Calculated properties

rhombohedral Li2InBiBr6 (R-3, #148) by DFT-PBEsol -> mean atomic volume 32 Å3/atom